DFT results

| Crystal | System | Method | Remark | Equilibrium charge state at EF = E_VBM of monolayer WSe2 [e] | net charge of the most stable defect state when the Fermi level is aligned with the CBM of the WSe2 monolayer [e] |
|---|---|---|---|---|---|
| a Se vacancy near the interface of h-BN on monolayer WSe2 | 1.6 Å into the monolayer WSe2 from interface 2, at a site bonded to 3 W | HSE06+D3(BJ) | one site in one model; shallow levels aren't counted | 0.00 | -1 |
| Se vacancy with added 2 F near the interface of amorphous HfO2 on monolayer WSe2 | 1.6 Å inside the WSe2 monolayer, measured from interface 1 | HISS | one site in one model; shallow levels aren't counted | 0.00 | -2 |